Simulation summary

near-interface Si dangling-bond defect backed by one Si and two O in SiO₂ on Si(001) (model 2), 0.9 Å into the amorphous SiO2 from interface 1, total charge 0, reaction: Si-H → H in one of that atom's back bonds by RPBE + transition-state theory with a kT/h prefactor (remark: one path at one site in one model; the bonds that change differ from those named; the same calculation in HSE06 missed its lab check) => log10 of the zero-point-corrected forward rate per second (at 125 °C) -16.5, log10 of the zero-point-corrected forward rate per second (at 400 °C) -4.3, log10 of the zero-point-corrected reverse rate per second (at 125 °C) -1.0, log10 of the zero-point-corrected reverse rate per second (at 400 °C) 4.9
homogeneous gas reaction in which Rh(CH₂CHCH₂)(CO) oxidatively adds H₂O to afford RhH(CH₂CHCH₂)(OH)(CO) by transition-state theory with Eckart tunneling on r²SCAN-D4//ωB97X-D3(BJ) (remark: the same calculation in ωB97M-V missed its lab check on rates; may be far slower at low pressure) => log10 of the rate constant in cm³ molecule⁻¹ s⁻¹ (100 °C, high-pressure limit) -16.3, log10 of the rate constant in cm³ molecule⁻¹ s⁻¹ (200 °C, high-pressure limit) -15.8, log10 of the rate constant in cm³ molecule⁻¹ s⁻¹ (300 °C, high-pressure limit) -15.4, log10 of the rate constant in cm³ molecule⁻¹ s⁻¹ (400 °C, high-pressure limit) -15.1